| formula | space group | case | functional | remark | result | experiment |
|---|---|---|---|---|---|---|
| Co-åkermanite (Ca₂CoO₇Si₂) | - | ferromagnetic order | DFT-LDA | - | calculated band-gap energy 0.49 eV | - |
| CuAu-ordered AlGaN₂ | - | - | GW (G0W0 from PBE) | - | calculated lowest direct band-gap energy E_dir 4.297 eV | - |
| MgZnSiO4 | Imma | -0.8% biaxial strain in the (001) plane | GGA-PBEsol | - | E_strained − E_unstrained 0.932 meV per atom; average in-plane stress (σ_xx + σ_yy)/2 (tensile > 0) -1.712 GPa | - |
| Sc2InAl2N5 | R-3m | -1% uniaxial strain along [0001] | GGA-PBE | - | volume per atom 10.6 Å³ per atom | - |
| AuAg3 | P63/mmc | - | revPBE+D3(BJ) | doubtful: it includes the strain energy of another functional's geometry | formation energy -0.04 eV/atom | - |
| CoMnPdPt | Pmmm, #47 | - | MACE-MPA-0 (machine-learned potential) | - | incompressibility 176 GPa | - |
| Hf₂MoO₈Zr | Amm2, #38 | - | PET-OMat-S (machine-learned potential) | - | min. optical phonon freq. at Γ (imag. as negative) 88.60 cm^-1 | - |
| PtS₄Zr | P2/m, #10 | uniaxial [010] strain of -2% | PBE+D3(BJ) | - | lattice parameter a 5.665 Å; b lattice parameter 3.536 Å; c 5.853 Å; calculated density 5.876 g/cm³; mean nearest-neighbour distance 2.445 Å; shortest S–X distance (X in the first shell) 2.411 Å | - |
| C₂NbV | P-6m2, #187 | - | GGA-PBE | without LO-TO splitting | highest Γ-point phonon frequency 743 cm^-1 | - |
| siderite (iron carbonate) | - | +2.25% [1-100]/[0001] shear strain | MACE-MPA-0 (machine-learned potential) | - | E_strained − E_unstrained 0.387 meV per atom; shear stress τ 0.547 GPa | - |
| CaH₂O₂ | - | 2D form | GGA-PBE | - | lattice parameter a 3.630 Å; thickness t measured between outermost atomic centres 4.217 Å; shortest O–X distance (X in the first shell) 0.969 Å; longest O–neighbour distance in the first coordination sphere 0.969 Å | - |
| MoN₂Ru₂Zr | P4mm, #99 | at 8 GPa | MACE-MPA-0 (machine-learned potential) | doubtful: it relaxed to a cell whose proportions differ from the given one's by over 8% | volume per atom 12.5 Å³ per atom | - |
| La₂O₉V₂ | C2/m, #12 | at 10 GPa | GGA-PBEsol | - | lattice parameter a 14.50 Å; b lattice parameter 3.667 Å; c 6.132 Å; calculated density 5.489 g/cm³; mean nearest-neighbour distance 1.892 Å; shortest La–X distance (X in the first shell) 2.246 Å | - |
| AlBN₃Sc | P3m1, #156 | - | rSCAN | - | calculated lowest direct band-gap energy E_dir 3.129 eV | - |
| potassium hexachlorotungstate(IV) (K₂WCl₆) | Fm-3m, #225 | at 1 GPa | SCAN | - | electronic density of states at the Fermi level N(E_F) 1.181 states/eV per atom | - |
| α-GeTe | R3m | -0.8% biaxial strain in the (11-20) plane | GGA-PBEsol | doubtful: the gap is so narrow that the bands may be inverted | hole eff. mass (directional harmonic avg.) 0.123 m₀ | GeTe (R3m): hole mass 0.3 m_e (2e+20 carriers per cm³, density-of-states) |